Computed values

tetragonal WPO₅ (P4/nmm, tetragonal) by r²SCAN → ρ 6.109 g/cc, average nearest-neighbor distance ⟨dNN⟩ 1.637 angstrom, cell parameter a 6.466 angstrom, c-axis length 3.834 angstrom, mean nearest-neighbour distance of W 1.911 angstrom
monoclinic GaAl₂InO₆ (Pm, monoclinic) by PBEsol → ρ 5.430 g/cc, average nearest-neighbor distance ⟨dNN⟩ 1.911 angstrom, cell parameter a 5.540 angstrom, lattice parameter b 3.139 angstrom, c-axis length 6.179 angstrom, conventional-cell β 107.8 degrees
cubic KIn₂Ga (F4̄3m, cubic) by PBEsol → ρ 5.547 g/cc, average nearest-neighbor distance ⟨dNN⟩ 3.204 angstrom, cell parameter a 7.400 angstrom, mean bond length at the In site for 8-fold coordination 3.204 angstrom, mean bond length at the Ga site for 8-fold coordination 3.204 angstrom
rhombohedral Ga₃AlO₆ (R3, rhombohedral) by PBE → ρ 5.656 g/cc, average nearest-neighbor distance ⟨dNN⟩ 1.927 angstrom, cell parameter a 5.001 angstrom, c-axis length 13.51 angstrom, mean bond length at the Ga site for 6-fold coordination 2.030 angstrom
tetragonal TiZrO₄ (P4/nbm, tetragonal) by PBEsol → ρ 5.419 g/cc, average nearest-neighbor distance ⟨dNN⟩ 1.913 angstrom, cell parameter a 5.060 angstrom, c-axis length 4.861 angstrom, mean bond length at the Ti site for 4-fold coordination 1.859 angstrom; vs experiment: TiZrO4 (orthorhombic, Pbcn): density = 5.15 g/cm³ (theoretical density from unit cell)
orthorhombic Al₃AsP₂ (Cmc2₁, orthorhombic) by PBE → ρ 2.770 g/cc, average nearest-neighbor distance ⟨dNN⟩ 2.402 angstrom, cell parameter a 11.82 angstrom, lattice parameter b 6.826 angstrom, c-axis length 6.471 angstrom, mean bond length at the P site for 4-fold coordination 2.390 angstrom
K3RbNi2O4 (Amm2) by PBE → ρ 2.966 g/cc, average nearest-neighbor distance ⟨dNN⟩ 2.134 angstrom, cell parameter a 5.773 angstrom, lattice parameter b 5.779 angstrom, c-axis length 12.89 angstrom, mean bond length at the Rb site for 5-fold coordination 2.884 angstrom
monoclinic Cs₂Mg₂Br₂ClI₃ (Pm, monoclinic) by PBEsol → ρ 4.129 g/cc, average nearest-neighbor distance ⟨dNN⟩ 2.911 angstrom, cell parameter a 7.807 angstrom, lattice parameter b 6.651 angstrom, c-axis length 7.881 angstrom, conventional-cell β 118.9 degrees
hexagonal MoCoB (P6̄2m, hexagonal) by PBEsol → ρ 9.138 g/cc, average nearest-neighbor distance ⟨dNN⟩ 2.218 angstrom, cell parameter a 5.713 angstrom, c-axis length 3.195 angstrom, mean bond length at the Co site for 12-fold coordination 2.415 angstrom
cubic Fe₄AlGeO₈ (F4̄3m, cubic) by PBEsol → ρ 5.240 g/cc, average nearest-neighbor distance ⟨dNN⟩ 1.862 angstrom, cell parameter a 8.299 angstrom, mean bond length at the Al site for 4-fold coordination 1.780 angstrom, mean bond length at the Ge site for 4-fold coordination 1.791 angstrom
monoclinic Hg₂Zn₃TeS₂Se₂ (Pm, monoclinic) by PBE → ρ 6.054 g/cc, average nearest-neighbor distance ⟨dNN⟩ 2.486 angstrom, cell parameter a 7.216 angstrom, lattice parameter b 4.160 angstrom, c-axis length 17.48 angstrom, conventional-cell β 97.99 degrees
cubic KRb₃Cd₄Cl₁₂ (Im3̄m, cubic) by PBE → ρ 3.335 g/cc, average nearest-neighbor distance ⟨dNN⟩ 2.848 angstrom, cell parameter a 10.52 angstrom, mean bond length at the Rb site for 12-fold coordination 3.726 angstrom, mean bond length at the K site for 12-fold coordination 3.704 angstrom
cubic B₄Sb₃P (P4̄3m, cubic) by PBE → ρ 5.522 g/cc, average nearest-neighbor distance ⟨dNN⟩ 2.124 angstrom, cell parameter a 5.094 angstrom, mean bond length at the P site for 4-fold coordination 2.037 angstrom, mean bond length at the Sb site for 4-fold coordination 2.267 angstrom
tetragonal Th₄O₄Se₃S (I4mm, tetragonal) by r²SCAN → ρ 9.235 g/cc, average nearest-neighbor distance ⟨dNN⟩ 2.631 angstrom, cell parameter a 5.688 angstrom, c-axis length 14.02 angstrom, mean bond length at the Se site for 13-fold coordination 3.251 angstrom, mean bond length at the S site for 13-fold coordination 3.236 angstrom
orthorhombic TiCrTa₂O₈ (Imm2, orthorhombic) by r²SCAN → ρ 7.368 g/cc, average nearest-neighbor distance ⟨dNN⟩ 1.970 angstrom, cell parameter a 6.619 angstrom, lattice parameter b 6.644 angstrom, c-axis length 6.045 angstrom, mean bond length at the Cr site for 6-fold coordination 2.000 angstrom
BiAs7 (R3m) by PBEsol → ρ 6.541 g/cc, average nearest-neighbor distance ⟨dNN⟩ 2.572 angstrom, cell parameter a 7.773 angstrom, c-axis length 10.67 angstrom, mean bond length at the Bi site for 6-fold coordination 2.882 angstrom, mean bond length at the As site for 6-fold coordination 2.888 angstrom